Q: What does transition-state theory on rev-vdW-DF2//r2SCAN+rVV10 (no better than guessing on published processes) give for the initial uptake of tricarbonyl(trimethylenemethane)ruthenium after the inhibitor ethanol (100 Pa; a layer with a one-molecule gap in each cell wherever it stays) on clean Mo(110) compared with amorphous SiO2 with an OH density of 4.1 nm⁻² (p_precursor = 10 Pa) (remark: this method missed its lab check on sticking probabilities; first steps on ideal surfaces, not a film's selectivity; one patch of a glass that a learned potential made; the reference surface relaxed to a lower form; the slab has a lower form; this approach missed its lab check on selectivity; uptake on Mo(110) is rough)?
A: The log10 of the Mo(110)/SiO2 uptake rate ratio at 150 °C is -5.9.